{"formula": "Si", "case": "Al_Si–Pt_Si complex, net charge -1 e", "xc": "r²SCAN", "remark": "such values missed their lab check; the ground state's spin is unsure; one k-point can split like atoms by about 0.3 eV; the frozen core may make Si's shifts 10 to 20% too large", "initial-state Si 2p ΔBE referenced to the defect-free host (1 atom, distance to defect center 2.8 Å, algebraic minimum over 2 nonequivalent sites at that distance) [eV]": -0.21, "initial-state Si 2p core-level shift (CLS, binding-energy scale) from pristine bulk for one atom in the shell 2.8 Å from the defect center, higher in value of the shell's 2 site classes [eV]": -0.03, "initial-state shift in Si 2p core-electron binding energy (ΔCEBE) from its perfect-crystal value, for a single atom 2.9 Å from the defect center [eV]": -0.84, "initial-state Si 2p core-level binding-energy shift relative to the perfect crystal, averaged over 2 atoms 3.1 Å from the defect center [eV]": -0.68, "initial-state shift in Si 2p core-electron binding energy (ΔCEBE) from its perfect-crystal value, for a single atom 3.2 Å from the defect center [eV]": -0.83, "initial-state shift in Si 2p core-electron binding energy (ΔCEBE) from its perfect-crystal value, for a single atom 3.8 Å from the defect center [eV]": -0.16}
{"formula": "β-Si₃N₄", "case": "Ge_Si–Va_N complex, N site (3 × Si, 1.73–1.74 Å), q = +1", "xc": "r²SCAN", "remark": "such values missed their lab check; the frozen core may make Si's shifts 10 to 20% too large", "initial-state shift in Si 2p core-electron binding energy (ΔCEBE) from its perfect-crystal value, for a single atom 2.1 Å from the defect center [eV]": 0.78, "initial-state Si 2p ΔBE referenced to the defect-free host (1 atom, distance to defect center 3.1 Å, algebraic minimum over 2 nonequivalent sites at that distance) [eV]": 0.15, "initial-state Si 2p core-level shift (CLS, binding-energy scale) from pristine bulk for one atom in the shell 3.1 Å from the defect center, higher in value of the shell's 2 site classes [eV]": 1.04, "initial-state shift in Si 2p core-electron binding energy (ΔCEBE) from its perfect-crystal value, for a single atom 3.2 Å from the defect center [eV]": 0.23, "initial-state shift in Si 2p core-electron binding energy (ΔCEBE) from its perfect-crystal value, for a single atom 3.6 Å from the defect center [eV]": 0.20, "initial-state shift in Si 2p core-electron binding energy (ΔCEBE) from its perfect-crystal value, for a single atom 5.0 Å from the defect center [eV]": 0.90}
{"formula": "4H-SiC", "sg": "P63mc", "case": "Cl on C's site next to interstitial F, 4H polytype, charge +2, on the C site with 4 Si at 1.89 Å", "xc": "r²SCAN", "remark": "such values missed their lab check; the frozen core may make Si's shifts 10 to 20% too large", "initial-state Si 2p core-level binding-energy shift relative to the perfect crystal, averaged over 2 atoms 1.9 Å from the defect center [eV]": 1.86, "initial-state Si 2p ΔBE referenced to the defect-free host (1 atom, distance to defect center 2.8 Å, algebraic minimum over 2 nonequivalent sites at that distance) [eV]": 1.06, "initial-state Si 2p core-level shift (CLS, binding-energy scale) from pristine bulk for one atom in the shell 2.8 Å from the defect center, higher in value of the shell's 2 site classes [eV]": 1.61, "initial-state shift in Si 2p core-electron binding energy (ΔCEBE) from its perfect-crystal value, for a single atom 2.9 Å from the defect center [eV]": 1.69, "initial-state shift in Si 2p core-electron binding energy (ΔCEBE) from its perfect-crystal value, for a single atom 3.0 Å from the defect center [eV]": 0.81, "initial-state shift in Si 2p core-electron binding energy (ΔCEBE) from its perfect-crystal value, for a single atom 3.8 Å from the defect center [eV]": 0.63}
{"formula": "alpha-quartz SiO₂", "case": "Siᵢ center, net charge +2 e", "xc": "r²SCAN", "remark": "such values missed their lab check; the frozen core may make Si's shifts 10 to 20% too large", "initial-state shift in Si 2p core-electron binding energy (ΔCEBE) from its perfect-crystal value, for a single atom 1.6 Å from the defect center [eV]": 2.44, "initial-state shift in Si 2p core-electron binding energy (ΔCEBE) from its perfect-crystal value, for a single atom 1.9 Å from the defect center [eV]": 1.23, "initial-state shift in Si 2p core-electron binding energy (ΔCEBE) from its perfect-crystal value, for a single atom 2.7 Å from the defect center [eV]": 1.69, "initial-state shift in Si 2p core-electron binding energy (ΔCEBE) from its perfect-crystal value, for a single atom 3.2 Å from the defect center [eV]": 1.59, "initial-state shift in Si 2p core-electron binding energy (ΔCEBE) from its perfect-crystal value, for a single atom 3.4 Å from the defect center [eV]": 1.36, "initial-state shift in Si 2p core-electron binding energy (ΔCEBE) from its perfect-crystal value, for a single atom 3.5 Å from the defect center [eV]": 1.30}